1. Al4InCuO8 [F-43m, #216], neutral F interstitial (F_i), relative to the pure elements, supercell of 28 atoms: SevenNet-l3i5 (machine-learned potential) E_f -0.9 eV
2. Na2HOBr [P2_1/m, #11], (010) surface, film thickness 3.7 Å: HSE06 film thickness measured between the outermost atomic centers 3.310 Å, shortest interatomic contact 0.956 Å
3. Co3Ag2 [P3m1]: r2SCAN lattice constant a 2.684 Å, length of lattice vector c 21.69 Å
4. WZn2CuO6 [P1, #1], neutral Zn-site vacancy (VZn) (5-fold site), supercell size: 30 atoms: PBE0 computed E_LUMO − E_HOMO 2.312 eV, total spin magnetic moment of the cell 1 μB, maximum spin magnetic moment on a single atom 0.768 μB
5. ordered Al0.75In1.25O3 [Imm2, #44]: HSEsol computed E_g 2.6 eV
6. GaZn4Ca5 [P4/mmm, #123], (101) surface, film thickness 14.2 Å: HSE06 DOS within ~0.2 eV of E_F 0.515 states/eV per atom
7. Ta2Si (ditantalum silicide) [I4/mcm, #140], Pt replacing Si (PtSi), 1 out of 8: HSE06 DOS within ~0.4 eV of E_F 0.430 states/eV per atom
8. RuCu3Ag4Co4 [Cm, #8]: r2SCAN net magnetic moment μ 0.8 Bohr magnetons per atom
9. Cu3Ag4 [R-3m, #166], neutral Ag antisite on the Cu site (AgCu) (next to 12 Cu), supercell size: 28 atoms: LDA DOS within ~0.4 eV of E_F 0.271 states/eV per atom
10. Zr4P3S [R-3m, #166], neutral P-site vacancy (VP) (site 2 of 2), relative to the pure elements, supercell of 32 atoms: r2SCAN+SOC (remark: doubtful: it includes the strain energy of another functional's geometry) E_f 3.4 eV
11. Rh6VZr [P4/mmm, #123]: HISS DOS within ~0.4 eV of E_F 0.428 states/eV per atom
12. W7Ti2 [P-3m1, #164], Ta replacing W (TaW) (next to 4 Ti and 10 W), 1 out of 28: PBEsol substitution energy 0.2 eV
13. HfCl2Br2 [P2/c, #13], Bi replacing Hf (BiHf), 1 out of 6: r2SCAN+D3(BJ) substitution energy 5.9 eV
14. PdNi2B [Cmcm]: EV93 DOS within ~0.2 eV of E_F 0.637 states/eV per atom
15. TaSi2C3 [Cmc21], (110) surface, 14.8 Å film: PBEsol electron work function 3.4 eV
16. Cu2Nb3 [I4/mmm, #139], (110) surface, film thickness 6.9 Å: r2SCAN electron work function 4.5 eV